RhO2 (space group P42/mnm)
functional: DFT (r2SCAN)
density: 7.18 g/cc
ΔE vs. competing phases: -206 meV per atom
energy of cohesion: 4.66 eV/atom
density of states at the Fermi level: 0.44 per eV per atom
experiment: density = 7.2 g/cm³

MoCoB (space group Pnma)
functional: r2SCAN+DMFT at 600 K with a fixed double counting, paramagnetic
PM-state E_gap (DMFT): 0.0 eV
DMFT mass enhancement: 1.22
DMFT Sommerfeld coefficient Cel/T per formula unit: 2.0 mJ/(mol K²)
equal-time local moment from DMFT: 1.722 μB
DMFT local moment m_loc on long timescales: 0.07 μB

calcite-type AlBO3
functional: diffusion Monte Carlo on cohesion (with LDA's fixed nodes, against r2SCAN)
DMC correction to E_coh: 0.01 eV/atom

triclinic CaGe2O5
functional: hybrid DFT (HSE06)
computed min. direct gap: 4.65 eV
computed band gap including spin-orbit coupling: 4.62 eV

erbium niobium silicide (ErNbSi) (space group P4/nmm)
functional: DFT (r2SCAN)
E_f: -0.72 eV/atom

MgIn intermetallic (space group P4/mmm)
functional: DFT (r2SCAN)
incompressibility: 48 GPa

Sr16Fe16O47 (space group I4/mmm)
functional: r2SCAN+U
density: 5.51 g/cc
ΔE vs. competing phases: 4 meV per atom
density of states at the Fermi level: 0.09 per eV per atom

strontium gallium oxide (Sr2Ga2O5) (space group Ima2)
functional: DFT (r2SCAN)
incompressibility: 133 GPa

Mg3NbRh4 intermetallic (space group Pmmm), (011) slab
functional: DFT (r2SCAN)
γ_surf: 1.90 J/m^2

Ca4NiCo3Si8O24 (space group P1)
functional: DFT (r2SCAN)
E_f: -2.77 eV/atom

CuAl2-type Ta2Ni (space group I4/mcm)
functional: DFT (r2SCAN)
G-modulus: 98 GPa
Young modulus: 258 GPa

TmMgGa intermetallic (space group P-62m)
functional: DFT (r2SCAN)
density: 6.74 g/cc
ΔE vs. competing phases: -38 meV per atom
density of states at the Fermi level: 0.11 per eV per atom

calcium zinc nitride (CaZn2N2) (space group P-3m1), (01-11) slab
functional: DFT (r2SCAN)
γ_surf: 1.17 J/m^2

rubidium yttrium telluride (RbYTe2) (space group P6_3/mmc)
functional: DFT (r2SCAN)
magnetic moment per atom: 0.00 μ_B/atom

Cu4TiS4 (space group I-42m), (001) surface
functional: r2SCAN+rVV10
γ_surf: 0.50 J/m^2

yttrium gallium arsenide (Y2GaAs) (space group Cmcm)
functional: r2SCAN with spin-orbit coupling
signed inversion gap at the r2SCAN level (positive if normal, negative if inverted): -2.22 eV